P segregated at the Σ3 (112)[1-10] symmetric tilt grain boundary in fcc Cu, substituting for Cu 2.5 Å from the boundary plane, one solute atom per 0.63 nm² / DFT-r2SCAN (remark: this method missed its lab check) / segregation energy from a substitutional site in bulk Cu (negative if bound) -0.18 eV